DFT results

At the r²SCAN level, orthorhombic La₃IrSn (Pnma, #62) shows a worst-axis resistivity scaling figure of merit ρ0 × λ of 116 ×10⁻¹⁶ Ω m². At the r²SCAN level, hexagonal YSc₆Zr₂ (P6̄m2, #187) shows an Y-site Vzz of -5.06 ×10²¹ V/m², an Y-site field-gradient asymmetry parameter of 0.00, a Zr-site Vzz of 9.40 ×10²¹ V/m², a Zr-site field-gradient asymmetry parameter of 0.00, an absolute value of the nuclear quadrupole coupling constant of zirconium of 40.0 MHz and a maximum zirconium nuclear quadrupole resonance (NQR) frequency of 12.0 MHz.